DFT results

Q: What does r²SCAN+rVV10 give for SmNd₂Na₃Te₆ (C2/m, monoclinic)?
A: The hole mass along the b-axis is 0.48 mₑ, the hole eff. mass (a direction) is 0.48 mₑ and the mh* (⊥ ab plane) is 1.4 mₑ.